Calculated properties

Calculations on neutral antisite Al on the As sublattice (site 1 of 5) in Ga5Al2As5Sb2 [P1, #1] (28-atom supercell, referenced to the pure elements) with r²SCAN yield a defect formation energy of 2.38 eV.
With r²SCAN, we obtain for a neutral Fr vacancy (next to 4 F and 2 H) in Fr5HF4 [I4/m, #87] (30 atoms/cell) a total spin magnetic moment of the cell of 1 μ_B and a maximum spin magnetic moment on a single atom of 0.352 μ_B.
Calculations on a (11-20)-oriented surface of In2AlNAs2 [P3m1, #156] (5.9 Å slab) with HSE yield a computed Eg of 1.10 eV.
Calculations on a (11-20)-oriented surface of CuCoS2 [R-3m, #166] (11.6 Å slab) with HSE yield a computed direct band gap of 1.512 eV.
Calculations on the (110) surface of Sr2SiO4 [P21/m] (7.7 Å film) with r²SCAN yield an ionization energy of 3.91 eV.
Calculations on the (11-20) surface of CuSiAsS [R3m] (9.4 Å film) with GGA-PBEsol yield a surface energy σ of 0.63 J m-2.
Calculations on a neutral Mo-on-Ag antisite in Mo7Ag [P4/mmm] (32-atom cell, Mo-rich) with r²SCAN yield a defect formation energy of -0.07 eV.
With HSEsol, we obtain for LaPtBN [P4/nmm, #129] an average DOS within approximately ±0.4 eV of the Fermi level of 0.222 states/eV per atom.